DFT results

InGaZnO₄ with an amorphous structure, O atom (neighbours Ga at 1.92 Å (which has 5 O), Zn at 1.92 Å (3 O), Zn at 1.97 Å (4 O); 3.32 Å from the defect) at an O vacancy (charge 0; the missing O was bonded to 1 In, 1 Ga and 2 Zn; nearest metals Ga at 1.8 Å, In at 2.3 Å, Zn at 2.5 Å, Zn at 2.5 Å and Zn at 3.2 Å) / HSE06 ΔSCF on r2SCAN geometries (remark: not checked against measurements; a learned potential made the glass) / O 1s binding energy relative to the average for oxygen in the defect-free film 0.07 eV